With HSE06, we obtain for neutral interstitial carbon in NbMo8 (space group I4/mmm, tetragonal) (27-atom supercell, Nb-rich conditions) (remark: doubtful: it includes the strain energy of another functional's geometry) a formation energy E_f of 0.89 eV.
With PBEsol, we obtain for a neutral vacancy on the platinum sublattice in Mo2CrPtN (space group P4/mmm, tetragonal) (30-atom host supercell, chemical potentials taken from the elemental phases) a formation energy E_f of 2.96 eV.
With LDA, we obtain for neutral interstitial hydrogen in WMo2Se2Te4 (space group P-6m2, hexagonal) (36-atom host supercell, chemical potentials taken from the elemental phases) (remark: doubtful: it includes the strain energy of another functional's geometry) a formation energy E_f of 0.34 eV.
With PBEsol, we obtain for a neutral vacancy on the lanthanum sublattice in La4Sn3 (space group I-43d, cubic) (28-atom supercell, Sn-rich conditions) a formation energy E_f of 1.71 eV.
With r²SCAN, we obtain for a neutral V vacancy in V3Pd4 (space group P6/mmm) (28-atom cell, Pd-rich) a formation energy E_f of 1.12 eV.
With r²SCAN, we obtain for neutral interstitial boron in Z phase (NbCrN) (24-atom host supercell, chemical potentials taken from the elemental phases) a formation energy E_f of 1.81 eV.
With r²SCAN, we obtain for a neutral Al vacancy in NiAl6 (space group R-3) (63-atom cell, Ni-rich) a formation energy E_f of 0.62 eV.
With optB88-vdW, we obtain for a neutral titanium-on-germanium antisite (next to 5 Ge, 2 Mo and 3 Ti) in TiMo2Ge6 (space group C222, orthorhombic) (36-atom host supercell, chemical potentials taken from the elemental phases) (remark: doubtful: it includes the strain energy of another functional's geometry) a formation energy E_f of -0.28 eV.